Simulation summary

H loss from cyclo[CH₂CH₂CH₂CH₂CH]* to the surface, giving cyclo[CH₂CH₂CH₂CHCH]* + H*, on Mo(321) by RPBE//rev-vdW-DF2 → activation energy from the adsorbed reactant 0.25 eV
surface reaction CO(a) → C(a) + O(a) on the Ru(0001) facet by r2SCAN+rVV10//rev-vdW-DF2 (remark: the same calculation in rev-vdW-DF2 missed its lab check) → activation energy from the adsorbed reactant 2.07 eV, transition-state energy relative to the gas-phase reactant -0.15 eV